a single Mn adatom at a B step (with a triangular microfacet) of Pt(111) by r2SCAN+rVV10 (remark: this method missed its lab check on metal adatoms; the slab's magnetism may be an artefact) => E_ads at the step foot (vs. free atom, negative = bound) -4.908 eV